{"compound": "a-InGaZnO₄", "system": "In atom (bonded to 5 O and 1 H; to 6 O without the defect; 2.13 Å from the defect) at an O vacancy holding one H (charge +1; as H on metal; the missing O was bonded to 2 In, 1 Ga and 1 Zn; nearest metals Ga at 1.7 Å, In at 2.4 Å, Zn at 2.6 Å, In at 2.8 Å and Zn at 3.2 Å)", "method": "r²SCAN", "remark": "not checked against measurements; a learned potential made the glass; without the cell's charged background, about 0.2 eV higher per unit of positive charge; with the core hole its sign may differ", "initial-state In 1s binding energy relative to the average for indium in the defect-free film [eV]": 0.17, "initial-state contribution to the In 1s binding energy shift, referenced to the same atom with no defect present [eV]": 0.32}